Task: estimate the r²SCAN result for Sr4ZrTi3O12 (#47).
Answer: a-axis hole mass m_h,a 1.6 m0, hole eff. mass (b direction) 2.6 m0 and hole effective mass along c 3.4 m0

Q: What does r²SCAN give for Lu2HfIr3 (#123)?
A: The free-carrier plasma energy without interband screening is 4.78 eV, the smallest principal Drude plasma energy ħω_p is 3.44 eV, the energy of the lowest-lying plasmon is 13.81 eV, the −ε′/ε″ (633 nm) is 0.40, the solar absorptance α_s (opaque) is 41 % and the luminous transmittance T_lum for a 10 nm thin film is 38 %.

Q: What does r²SCAN give for CaPtP (P213)?
A: The calculated E_g (with SOC) is 0.00 eV.

Q: What does r2SCAN shifted to the HSE06 gap+SOC give for K4PoSe (#123)?
A: The ordinary-ray index of refraction at a wavelength of 589 nm is 2.12 and the refractive index n_c at 589 nm is 2.19.

Task: estimate the r2SCAN+rVV10 result for ZrI2 (Pmn21).
Answer: nearest-neighbour Zr–I distance 2.90 Å

Q: What does r²SCAN give for HfNiPtCu (#119)?
A: The real permittivity ε′ at 633 nm is 6.2 and the imaginary dielectric function ε_2(633 nm) is 24.

Task: estimate the r²SCAN result for La6IrPd5 (Immm).
Answer: calculated E_g (with SOC) 0.00 eV

Task: estimate the r2SCAN+rVV10 shifted to the HSE06 gap result for Zn2SiTe4 (I-42m).
Answer: RI (long-wavelength limit) 2.85, ε_∞ 8.13, refractive index n (λ = 589 nm) 3.22, optical anisotropy Δn in the long-wavelength limit 0.017, optical birefringence at 589 nm 0.016 and threshold energy for direct absorption of 1 per micrometer 2.56 eV

Q: What does r²SCAN give for La3Pd2Ag3 (Cmcm)?
A: The heat of formation is -0.53 eV per atom.

Task: estimate the r2SCAN+rVV10 result for LiThBr4 (#10).
Answer: heat of formation -1.75 eV per atom

Task: estimate the r2SCAN+rVV10 result for NH4CuPO4·H2O (#14).
Answer: hole eff. mass (b direction) 12 m0

Task: estimate the r²SCAN result for La4Pt2Au3 (#164).
Answer: resistivity × MFP, worst axis 30.5 ×10⁻¹⁶ Ω m²